## Zn2GaO2N in Cmc21
r2SCAN results
computed Kane energy of the transition across the least direct gap: 4.60 eV

## InGa2AlO6 in C2/c
r2SCAN results
computed Kane energy of the transition across the least direct gap: 1.53 eV

## Li1 N3 Si2 in Cmc21
r2SCAN results
computed Kane energy of the transition across the least direct gap: 0.86 eV

## Ga1 In1 S3 in P61
r2SCAN+rVV10 results
computed Kane energy of the transition across the least direct gap: 1.57 eV

## chalcopyrite MgSiP2 in I-42d, gap: G0W0, wavelength: 589, thickness: 500
r2SCAN results
computed Kane energy of the transition across the least direct gap: 0.00 eV

## Mg2 S3 Zn1 in Cc
r2SCAN results
computed Kane energy of the transition across the least direct gap: 10.94 eV

## 3R β-CuSCN in R3m
r2SCAN+rVV10 results
computed Kane energy of the transition across the least direct gap: 2.53 eV

## TaTe4I in P-1
r2SCAN+rVV10 results
computed Kane energy of the transition across the least direct gap: 0.11 eV
computed height of the onset of absorption above the band gap: 0.22 eV